Computed values

We ran r²SCAN on Ca2Cu2Ag in P4/mbm and found that its unscreened free-electron (Drude) plasma energy is 4.80 eV, its lowest principal unscreened plasma frequency is 4.74 eV, its first (lowest) plasmon energy is 9.90 eV, its −ε′/ε″ (633 nm) is 1.6, its solar absorptance αs (opaque) is 29 % and its daylight transmission at 10 nm thickness is 44 %. When monoclinic Zn3RuLa in P21/m, no. 11 is calculated with r²SCAN, the unscreened free-electron (Drude) plasma energy is 3.74 eV, the lowest principal unscreened plasma frequency is 2.43 eV, the first (lowest) plasmon energy is 14.04 eV, the solar absorptance αs (opaque) is 43 %, the daylight transmission at 10 nm thickness is 21 % and the hyperbolic bandwidth is 0.00 eV. When monoclinic Pb2K5S5 in C2/m, no. 12 is calculated with r²SCAN+rVV10, the unscreened free-electron (Drude) plasma energy is 0.90 eV, the lowest principal unscreened plasma frequency is 0.23 eV, the first (lowest) plasmon energy is 0.65 eV, the interband threshold energy Eib is 2.45 eV, the transparency window width above the plasmon energy is 1.79 eV and the solar absorptance αs (opaque) is 77 %. When Sr3Pt3Ga8 in Immm is calculated with r²SCAN, the unscreened free-electron (Drude) plasma energy is 3.54 eV, the lowest principal unscreened plasma frequency is 3.33 eV, the first (lowest) plasmon energy is 13.33 eV, the −ε′/ε″ (633 nm) is 0.05, the solar absorptance αs (opaque) is 42 % and the daylight transmission at 10 nm thickness is 22 %.